Calculated properties

We ran v2-sregTM on a Zr-for-U substitution in U<sub>2</sub>N<sub>3</sub> in No. 164 (substitution level 1/12) and found that its average DOS within approximately ±0.4 eV of the Fermi level is 0.802 states/eV per atom, its spin polarization ratio near the Fermi energy is 72.67 %, its total spin magnetic moment of the cell is 16.01 Bohr magnetons and its largest atomic spin magnetic moment is 1.538 Bohr magnetons.

We ran r2SCAN+D3(BJ)-ATM on a neutral vacancy on the Pd sublattice (site 1 of 4) in Pd<sub>9</sub>AuSn<sub>2</sub> in No. 123 (24-atom simulation cell) and found that its average DOS within approximately ±0.4 eV of the Fermi level is 0.666 states/eV per atom.

We ran optB86b-vdW on Cu<sub>5</sub>ZnO<sub>8</sub> in No. 119 and found that its average DOS within approximately ±0.4 eV of the Fermi level is 0.707 states/eV per atom, its spin polarization ratio near the Fermi energy is 27.05 % and its largest atomic spin magnetic moment is 0.631 Bohr magnetons.

We ran DFT-LDA on Ni<sub>3</sub>AgSn<sub>2</sub>Bi (010) in No. 8 (4.2 Å thick layer) and found that its average DOS within approximately ±0.2 eV of the Fermi level is 0.904 states/eV per atom.